First-principles data

We ran HSE06 on ZrMo2O8 (space group Pmn21) (+1.6% biaxial strain in the (001) plane) and found that its calculated direct gap Eg,dir is 4.856 eV.
We ran r2SCAN-L on MgSnAs2 (space group Pna2_1, No. 33) (using the MgGeAs2 cell parameters) and found that its calculated direct gap Eg,dir is 1.422 eV.
We ran HSE06 on YAlO2S (space group P4mm, No. 99) and found that its formation energy is -2.95 eV atom⁻¹.
When YRhC2 (space group Amm2, No. 38) is calculated with PET-MAD-S 1.6 (machine-learned potential) (remark: without LO-TO splitting), the highest optical phonon frequency at Γ is 1425 1/cm.
When K2BaMo2O8 (space group R-3m, No. 166) is calculated with PBEsol, the compression modulus is 37 GPa.
We ran r2SCAN on Ba4Bi3SbO10 (space group P1, No. 1) and found that its formation energy is -2.13 eV atom⁻¹.
We ran PBEsol on Hf4PdZn (space group Cmmm) and found that its volume per atom is 19.0 Å³/atom.
We ran HSE06 on InFeBr6 (space group P-1, No. 2) and found that its volume per atom is 28.2 Å³/atom.